Calculations on a (10-11)-oriented surface of Fe2Sb3 (space group R-3c) (7.8 Å thick film) with HSE06 hybrid DFT yield a magnetic moment per atom of 1.00 μB per atom.
Calculations on the (110) surface of Pt4NiAg (space group P4/mmm) (3.9 Å film) with DFT-LDA yield a magnetic moment per atom of 0.19 μB per atom.
With HSE06 hybrid DFT, we obtain for a (11-20)-oriented surface of SrMnTeO6 (space group P312) (7.6 Å thick film) a magnetic moment per atom of 0.33 μB per atom.
With HSE06 hybrid DFT, we obtain for Y2FeC2 (space group C2/m) a magnetic moment per atom of 0.37 μB per atom.
Calculations on a (100)-oriented surface of PuIr2Si2 (space group P4/nmm) (4.1 Å thick film) with DFT (PBEsol) (remark: not the ground state) yield a magnetic moment per atom of 1.10 μB per atom.
With DFT-LDA, we obtain for a free-standing 2D crystal of MnNiS4 (space group C2/m) (number of layers: 1) a magnetic moment per atom of 0.44 μB per atom.
With HSE12s, we obtain for a (110)-oriented surface of Ag2Cu3F8 (space group C2/m) (10.2 Å thick film) a magnetic moment per atom of 0.23 μB per atom.
With GAM, we obtain for Sc4VFe3O12 (space group P-1) a magnetic moment per atom of 0.75 μB per atom.
Calculations on a (001)-oriented surface of Fe3Si4 (space group C2/m) (4.4 Å thick film) with r2SCAN meta-GGA yield a magnetic moment per atom of 0.67 μB per atom.
With r2SCAN meta-GGA, we obtain for V3Se4 (space group C2/m) (remark: not the ground state; doubtful: it relaxed to a cell whose proportions differ from the given one's by over 8%) a magnetic moment per atom of 1.00 μB per atom.
With r2SCAN meta-GGA, we obtain for a (001)-oriented surface of Pt2Ni (space group I41/amd) (5.7 Å thick film) a magnetic moment per atom of 0.60 μB per atom.
Calculations on a (11-20)-oriented surface of Cs2NaMnH6 (space group P-3m1) (9.3 Å thick film) with MS0 yield a magnetic moment per atom of 0.20 μB per atom.
Calculations on a slab model of the (010) surface of MnIr5 (~11 Å thick) with BEEF-vdW yield a magnetic moment per atom of 0.33 μB per atom.
Calculations on a (11-20)-oriented surface of CoCu3 (space group P-6m2) (3.7 Å thick film) with r2SCAN meta-GGA yield a magnetic moment per atom of 0.46 μB per atom.
Calculations on Zr3Co2Au (space group P4/mmm) with HSE06 hybrid DFT yield a magnetic moment per atom of 0.44 μB per atom.
Calculations on a (11-20)-oriented surface of Ir2CoZn (space group R3m) (5.4 Å thick film) with DFT (PBEsol) yield a magnetic moment per atom of 0.54 μB per atom.
Calculations on a (110)-oriented surface of Ti3Co2Cu (space group P4/mmm) (6.3 Å thick film) with DFT-LDA yield a magnetic moment per atom of 0.00 μB per atom.
Calculations on the (11-20) surface of CoCu5Al (space group R3m) (6.4 Å film) with r2SCAN meta-GGA yield a magnetic moment per atom of 0.27 μB per atom.
Calculations on LaFe2Si (space group R3m) with DFT (PBEsol) yield a magnetic moment per atom of 0.43 μB per atom.
Calculations on a (010)-oriented surface of MnCo2 (space group Cmcm) (6.3 Å thick film) with r2SCAN meta-GGA (remark: doubtful) yield a magnetic moment per atom of 2.30 μB per atom.
Calculations on Ti3Cu4Al2 (space group P-3m1) with DFT (PBEsol) yield a magnetic moment per atom of 0.13 μB per atom.
With r2SCAN meta-GGA, we obtain for Pt2Co3Cu3 (space group C222) a magnetic moment per atom of 0.83 μB per atom.
With r2SCAN meta-GGA, we obtain for the (10-10) surface of Cr3Fe3GeAs2 (space group P-62m) (15.3 Å film) a magnetic moment per atom of 1.90 μB per atom.
Calculations on Rh2Ni (space group Pmmn) with DFT (PBEsol) yield a magnetic moment per atom of 0.25 μB per atom.
With r2SCAN meta-GGA, we obtain for Ti5MnPt6 (space group Immm) a magnetic moment per atom of 0.55 μB per atom.
Calculations on Co2PdNi3 (space group C2/m) with r2SCAN meta-GGA yield a magnetic moment per atom of 1.06 μB per atom.
With DFT (PBEsol), we obtain for a (11-20)-oriented surface of Co4Pd (space group R-3m) (8.9 Å thick film) a magnetic moment per atom of 1.44 μB per atom.
Calculations on a free-standing 2D crystal of 2H-vanadium diselenide (space group P63/mmc) (2-layer-thick film) with HLE17 yield a magnetic moment per atom of 0.33 μB per atom.
With DFT-LDA, we obtain for a (101)-oriented surface of U2BiN2 (space group I4/mmm) (3.7 Å thick film) a magnetic moment per atom of 0.60 μB per atom.
With DFT (PBEsol), we obtain for Mn2PtAg (space group F222) a magnetic moment per atom of 1.99 μB per atom.
Calculations on a (110)-oriented surface of Ta2MnFe (space group P4/mmm) (8.6 Å thick film) with HSE06 hybrid DFT yield a magnetic moment per atom of 0.63 μB per atom.
Calculations on a (110)-oriented surface of Fe2HfF8 (space group I-42m) (3.5 Å thick film) with r2SCAN+rVV10 (remark: doubtful: the cell isn't fully relaxed) yield a magnetic moment per atom of 0.73 μB per atom.